Simulation summary

MnSrNO2 (space group P4/mmm, No. 123) / PET-OMat-S (machine-learned potential) (remark: without LO-TO splitting) / highest-frequency Γ mode without LO–TO splitting: 554 1/cm
MoWN2 (space group P-3m1), -2.4% uniaxial strain along [0001] / LDA / calculated E_gap: 0.00 eV
ordered PbS0.5Se0.5, freestanding sheet / PBEsol (remark: doubtful) / ionization potential: 4.40 eV
Mo3ZrN4 (space group Cmmm, No. 65) / LDA / formation energy per atom: -0.93 eV/atom
AlGaIn2O4 (space group P-31m, No. 162) / MACE-MPA-0 (machine-learned potential) / V/N: 12.9 Å³ per atom
Ru4Ir3 (space group P3m1), +0.75% uniaxial strain along [11-20] / PBEsol / calculated E_gap: 0.00 eV
VBr3, freestanding sheet / HSE06 / CBM depth below vacuum: 4.91 eV
ordered AlSe0.5S0.5 (space group P-6m2, No. 187), +2.25% equibiaxial strain in (0001), other strain components zero / PBE+D3(BJ) / lowest optical-branch frequency at the BZ center (negative for an imaginary mode): 24.96 1/cm / mean clamped-ion dielectric constant: 6.168